DFT results

crystal	space group	method	remark	result
Pd2Si–InAs(110) interface	-	r2SCAN meta-GGA	-	interface energy 0.724 J/m²
pyrite CoS2(100) on top of tetragonal In2S3(001)	-	r²SCAN+rVV10	-	shortest distance across 2.74 Å; interface dipole -0.409 eV
Ta(110)–baddeleyite-type HfO2(001) interface	-	r²SCAN+rVV10 with HSE06 band edges	-	electron barrier 1.39 eV
C49 ZrSi2(021) on top of monoclinic Ba2Bi2O5(10-1)	-	r²SCAN+rVV10	this method failed a lab check: work of separation	work of separation 1.14 J/m²
tetragonal LaOF(001) on top of tetragonal AlInAs2(001) [zincblende (100)], fit 3	-	r²SCAN+rVV10	-	work of separation 1.01 J/m²; shortest distance across 2.21 Å; interface dipole -0.176 eV
W–AlGaSb2(001) interface	-	r²SCAN with HSE06 band edges	this method failed a lab check: a barrier's change between two contacts on one III–V crystal; this method failed a lab check: a barrier's change between two nitrides or other such compounds on Si or Ge	electron barrier 0.596 eV; hole barrier 0.252 eV
rhombohedral Ba3Nb2O8(01-12) on top of mullite-type Bi2Al4O9(100)	-	r²SCAN+rVV10	-	work of separation 0.707 J/m²; shortest distance across 2.30 Å; interface dipole 0.106 eV
PtGa2 on GaAs(001)	-	r²SCAN with HSE06 band edges	this method failed a lab check: a barrier's change between two contacts on one III–V crystal; this method failed a lab check: a barrier's change between two nitrides or other such compounds on Si or Ge	electron barrier 0.824 eV; hole barrier 0.402 eV
hexagonal NaO(0001) on top of trigonal HfS2(0001)	-	r²SCAN+rVV10	-	work of separation 0.374 J/m²; shortest distance across 2.77 Å; interface dipole -1.73 eV
tetragonal Sr2ZnN2(110) on a tetragonal CuInS2(101) substrate	-	r²SCAN+rVV10 with HSE06 band edges	-	valence offset (film less substrate) -0.387 eV; conduction offset (film less substrate) 0.0459 eV
BaBi2O4	C2/m	r2SCAN meta-GGA	-	volume 21.5 Å³/atom
CrB-type TaB(001) on top of cubic SrTe(100), fit 2	-	r²SCAN+rVV10	-	shortest distance across 2.93 Å; interface dipole 0.942 eV